First-principles data

Calculations on the dissociation of adsorbed RuO4 into adsorbed RuO3 and adsorbed O on the Ru/Si-terminated (110) surface of CsCl-type RuSi with rev-vdW-DF2 (remark: the surface itself rearranges; a reactant or product has no intact minimum) yield a stretched Ru-O bond length in the TS geometry (bond breaking) of 3.17 angstrom, an imaginary frequency of the transition state (magnitude, rigid slab) of 102 cm-1, a Bader charge on the adsorbate in the transition state (net) of -3.30 e and an E_ZPE(TS) − E_ZPE(IS) of -0.02 eV.